Calculations on V2WSi6 [#21] with r2SCAN meta-GGA yield a V 3d electron count per atom (filled states) of 4.3, a centroid of the occupied V 3d PDOS (E_F = 0) of -2.10 eV, a W 5d electron count per atom (filled states) of 5.5, a centroid of the occupied W 5d PDOS (E_F = 0) of -3.44 eV, a Si 3p electron count per atom (filled states) of 2.7 and a centroid of the occupied Si 3p PDOS (E_F = 0) of -4.98 eV. Calculations on NaRhF4 [#14] with r2SCAN shifted to the HSE06 gap yield a threshold energy for direct absorption of 1 per micrometer of 3.19 eV, a computed excess of the optical onset over the energy gap of 0.02 eV, a threshold energy for direct absorption of 10 per micrometer of 3.62 eV, an optical absorption coefficient for vertical transitions at a wavelength of 589 nm of 0.00 per μm and an ideal solar conversion efficiency of a 0.5 micron thick PV cell without phonon-assisted absorption of 2.8 %. With r2SCAN meta-GGA, we obtain for BaNiSi [P213] an Im ε_inter at ħω = 0.5 eV of 20, an Im ε_inter at ħω = 0.75 eV of 24, an Im ε_inter at ħω = 1 eV of 25, an Im ε_inter at ħω = 1.25 eV of 25, an Im ε_inter at ħω = 1.5 eV of 15 and an Im ε_inter at ħω = 2 eV of 25. Calculations on ZrTaCu [#129] with r2SCAN meta-GGA yield a volume of 18 Å³/atom. Calculations on Na3VSi4O11·H2O [#2] with r2SCAN+U yield a shortest H–O bond length of 0.97 Å, a shortest Si–O bond length of 1.59 Å, a shortest V–O bond length of 1.97 Å and a shortest Na–O bond length of 2.25 Å. With r2SCAN+rVV10, we obtain for K2TbTmS4 [#10] a hole mass along the b-axis of 0.61 m0, a hole effective mass along [100] of 0.61 m0 and a hole effective mass perpendicular to the ab plane of 3.7 m0. Calculations on TiFeIr6 [#123] with HSE06 hybrid DFT yield a computed band gap of 0.0 eV. Calculations on TiTa6W5 [#71] with r2SCAN meta-GGA (remark: metallic, and in good metals electrons carry most of the heat) yield a B/G ratio of 2.79, a longitudinal sound velocity of 4.58 km/s, a S-wave velocity V_S of 2.25 km/s, a mean sound velocity v_m of 2.53 km/s, a Debye temperature of 293 K and a κ_ph,min of 0.77 W/m·K. With r2SCAN+U+rVV10, we obtain for FrV2Cl8 [#12] a formation energy of -1.5 eV atom⁻¹. With r2SCAN meta-GGA, we obtain for Cu2PdAsSe4 [#82] a wavelength of the dip in reflectivity of 670 nm and a minimum reflectance of the dip of 29 %. Calculations on SrReF6 [#225] with r2SCAN meta-GGA yield a formation energy of -3.1 eV atom⁻¹. Calculations on Y2Sc3Cu2 [C2/m] with r2SCAN meta-GGA yield a plasma frequency of 1.91 eV, a root-mean-square Fermi velocity of 2.21 ×10⁵ m/s, a λ × ρ_0 of 33.0 ×10⁻¹⁶ Ω m², a ħω_p,min of 1.23 eV, a maximum plasma energy ħω_p of 2.62 eV and a figure of merit ρλ along the optimal transport axis of 20.0 ×10⁻¹⁶ Ω m². With r2SCAN meta-GGA, we obtain for La2Cu2AsO2Se [#99] a partial DOS of Se 4p states at E_F per eV and Se atom of 0.18. Calculations on KCoP3O9 [#188] with r2SCAN+U yield a K 3p electron count per atom (filled states) of 6.0, a K 3p-band center vs. VBM (occupied states) of -11.64 eV, a Co 3d electron count per atom (filled states) of 7.1, a Co 3d-band center vs. VBM (occupied states) of -2.12 eV, a P 3p electron count per atom (filled states) of 1.1 and a P 3p-band center vs. VBM (occupied states) of -6.82 eV. With r2SCAN meta-GGA, we obtain for the 121Sb Mössbauer spectrum of KBa4Sb3O12 [#229] a Sb Mössbauer isomer shift with respect to InSb of 6.51 mm/s, an antimony nuclear quadrupole coupling e²Qq of 16.60 mm/s, a principal component of the electric field gradient at the antimony site of -37.9 ×10²¹ V/m² and a Sb quadrupolar asymmetry parameter η_Q of 0.00. Calculations on Mn2TeSe2 [#71] with r2SCAN meta-GGA yield a net spin moment of 1.6 μB/atom. With r2SCAN meta-GGA, we obtain for Sr2AcAlO5 [I4/mcm] a DOS effective mass m_d* of the conduction band of 2.1 m0, a conduction band effective density of states N_c at room temperature of 7.9e+19 per cm³, an energy separation to the next conduction band of 0.54 eV, a hole effective mass m_p* of 2.0 m0, a m_dh* of 6.0 m0 and a VB effective density of states at room temperature of 3.7e+20 per cm³. With r2SCAN meta-GGA, we obtain for Ti6VAl3 [P21/m] a net spin moment of 0.0 μB/atom. With r2SCAN+rVV10, we obtain for Cs4CaCd3Cl12 [#229] a m_e* of 0.38 m0. With r2SCAN+U+rVV10, we obtain for Mg2NiBr6 [#12] a Ni 3d electron count per atom (filled states) of 8.3, a Ni 3d-band center vs. VBM (occupied states) of -3.27 eV, a Br 4p electron count per atom (filled states) of 5.6 and a Br 4p-band center vs. VBM (occupied states) of -1.77 eV. Calculations on Li6CuCl8 [#139] with r2SCAN+U yield a net spin moment of 0.0 μB/atom. With r2SCAN meta-GGA, we obtain for YSc3Al8 [#156] a principal component of the electric field gradient at the yttrium site of -0.91 ×10²¹ V/m² and an Y quadrupolar asymmetry parameter η_Q of 0.00. Calculations on XeF4 [P21/c] with r2SCAN+rVV10 yield a Xe 5p electron count per atom (filled states) of 3.3, a Xe 5p-band center vs. VBM (occupied states) of -4.74 eV, a F 2p electron count per atom (filled states) of 5.5 and a F 2p-band center vs. VBM (occupied states) of -2.89 eV. With r2SCAN meta-GGA, we obtain for Zr4AlC3 [#194] an elastic constant C11 of 354 GPa, an elastic constant C12 of 81.7 GPa, an elastic constant C13 of 78.5 GPa, an elastic constant C33 of 291 GPa and an elastic constant C44 of 117 GPa. Calculations on BaYMg2 [P4/mmm] with r2SCAN meta-GGA yield a principal component of the electric field gradient at the magnesium site of -0.13 ×10²¹ V/m², a Mg quadrupolar asymmetry parameter η_Q of 0.00, a magnitude of C_Q(Mg) of 0.636 MHz and a Mg NQR frequency ν_NQR (highest line) of 0.191 MHz. With r2SCAN meta-GGA, we obtain for Ti6Sn5 [#194] an avg. Im ε_inter for λ from 800 to 2500 nm of 35. Calculations on C7H5Cl2O2Re [#11] with r2SCAN+rVV10 yield an energy above hull (E_hull) of 233 meV atom⁻¹, a cohesive energy of 5.14 eV atom⁻¹, a crystallographic density D_x of 2.95 g/cm³ and an E_form (SOC) of -0.317 eV atom⁻¹. Calculations on Pt5Sb2 [#63] with r2SCAN meta-GGA yield a mean atoms-in-molecules (AIM) basin volume for Pt of 18.4 Å³ and a mean atoms-in-molecules (AIM) basin volume for Sb of 17.4 Å³. Calculations on SrMn5As3 [Cmcm] with r2SCAN meta-GGA yield a partial DOS of Sr 4d states at E_F per eV and Sr atom of 0.52, a partial DOS of Mn 3d states at E_F per eV and Mn atom of 0.58, a partial DOS of As 4s states at E_F per eV and As atom of 0.010 and a partial DOS of As 4p states at E_F per eV and As atom of 0.062. With r2SCAN meta-GGA, we obtain for Na2PaNpO6 [#14] an energy above hull (E_hull) of 49 meV atom⁻¹, a cohesive energy of 6.11 eV atom⁻¹, a crystallographic density D_x of 7.13 g/cm³ and an E_form (SOC) of -3.138 eV atom⁻¹. With r2SCAN+rVV10, we obtain for AgPdCl6 [#15] an in-plane electron effective mass of 6.8 m0, a DOS effective mass m_d* of the conduction band of 13 m0, a conduction band effective density of states N_c at room temperature of 1.2e+21 per cm³, an E(next same-spin CB) − E(lowest CB) of 0.49 eV, a hole effective mass m_p* of 2.3 m0 and an in-plane hole mass of 2.4 m0. With r2SCAN meta-GGA, we obtain for SrRhCu3 [#63] a mean atoms-in-molecules (AIM) basin volume for Sr of 17.7 Å³, a mean atoms-in-molecules (AIM) basin volume for Rh of 19.3 Å³ and a mean atoms-in-molecules (AIM) basin volume for Cu of 16.0 Å³.